Formula & Space group & Case & Functional & Result & experiment \\
\hline
O6 Si2 Ti1 & C2 & - & GLLB-SC & orientationally averaged effective hole mass (harmonic average) 3.505 m_0 & - \\
Cu1 I1 & P3m1 & -2% biaxial strain in the (0001) plane & r2SCAN+D3(BJ) & orientationally averaged effective hole mass (harmonic average) 0.684 m_0; elastic strain energy 6.559 meV atom⁻¹; average in-plane stress (tensile positive) -1.944 GPa & unstrained Cu1 I1 (F-43m): hole mass 1.4 m_e (from emission band temperature shift, exciton-electron collision emission) \\
Ba3 O9 Pb1 Ti2 & Amm2 & - & mBJ & orientationally averaged effective hole mass (harmonic average) 1.971 m_0 & - \\
Bi1 S1 Sb1 Te2 & R3m & -1% biaxial strain in the (0001) plane & PBE+D3(BJ) & orientationally averaged effective hole mass (harmonic average) 0.181 m_0; elastic strain energy 1.447 meV atom⁻¹; average in-plane stress (tensile positive) -0.790 GPa & - \\
LaInSc2O6 & R3 & - & RPBE & orientationally averaged effective hole mass (harmonic average) 2.578 m_0 & - \\
In1 S1 & C2/m & +1% biaxial strain in the (001) plane & r2SCAN+rVV10 & orientationally averaged effective hole mass (harmonic average) 0.354 m_0; elastic strain energy 1.168 meV atom⁻¹; average in-plane stress (tensile positive) 0.804 GPa & - \\
ordered In$_{1.5}$Al$_{0.5}$BN$_3$ & P31m & - & r²SCAN & orientationally averaged effective hole mass (harmonic average) 0.490 m_0 & - \\
wurtzite MgTe & - & -1.5% biaxial strain in the (10-10) plane & r2SCAN+SOC & orientationally averaged effective hole mass (harmonic average) 0.472 m_0 & - \\